{"compound": "tetragonal GaInAg2S4(121) surface", "space_group": "I-4", "method": "DFT (r2SCAN)", "surface energy [J/m²]": 0.56}
{"compound": "inverse perovskite Sr3GeO(001) surface", "space_group": "Pnma", "method": "r2SCAN+rVV10", "remark": "perhaps lowered by a distortion", "surface energy [J/m²]": 0.75}
{"compound": "tetragonal CuTi3(102) surface", "space_group": "P4/mmm", "method": "DFT (r2SCAN)", "surface energy [J/m²]": 2.08}
{"compound": "triclinic Cd12RhAs23(101) surface", "space_group": "P1", "method": "r2SCAN+rVV10", "remark": "may be polar", "surface energy [J/m²]": 0.70}
{"compound": "ZrTa2C2", "space_group": "R-3m", "method": "DFT (r2SCAN)", "formation energy [eV per atom]": -0.82}
{"compound": "cubic Ga7InSb8", "space_group": "F-43m", "method": "HSE06 with spin-orbit coupling where it matters, averaged at 300 K, over all directions", "mean hole mass in HSE06 [mₑ]": 0.30}
{"compound": "orthorhombic TlAg5Y6", "space_group": "Cmmm", "method": "DFT (r2SCAN)", "net magnetic moment [μB per atom]": 0.00}
{"compound": "Ti2WGa", "space_group": "P4/mmm", "method": "r2SCAN+rVV10", "formation energy [eV per atom]": -0.35}